According to r2SCAN+rVV10, vacancy-ordered double perovskite TiRb2Cl6 has a net magnetic moment μ of 0.00 μB/atom.
According to r2SCAN+rVV10, YTlTe2 (R-3m) has a net magnetic moment μ of 0.00 μB/atom.
According to a fit to the RPA's screening (on r2SCAN's bands), MgAg2I4 (I-42m) has a screening parameter μ of 1.14 Å⁻¹.
In experiments on MgSiN2 (Pna21), the density is 3.12 g/cm³ (X-ray density, X-ray powder diffraction). At the r²SCAN level, chalcopyrite MgSiN2 (I-42d) shows a ρ of 3.16 g/cm^3, a decomposition energy (negative if stable) of 33 meV/atom and an E_coh of 5.33 eV atom⁻¹.
At the r²SCAN level, Ti2Rh5Al (Pbam) shows a ρ of 9.49 g/cm^3, a decomposition energy (negative if stable) of -29 meV/atom, an E_coh of 5.93 eV atom⁻¹ and a N(E_F) of 0.54 per eV per atom.
At the r²SCAN level, VZn2N3 (Cmc21) shows a ρ of 5.40 g/cm^3, a decomposition energy (negative if stable) of -125 meV/atom and an E_coh of 4.26 eV atom⁻¹.
When Sn2Ag2Ba (I4/mmm) is measured, the density is 7.47 g/cm³ (ThCr2Si2 type, X-ray density, X-ray diffraction). At the r²SCAN level, Sn2Ag2Ba (I4/mmm) shows a ρ of 7.25 g/cm^3, a decomposition energy (negative if stable) of -13 meV/atom, an E_coh of 3.29 eV atom⁻¹ and a N(E_F) of 0.35 per eV per atom.
According to r2SCAN+rVV10, In2CuTe3I (Cm) has a heat of formation of -0.40 eV atom⁻¹.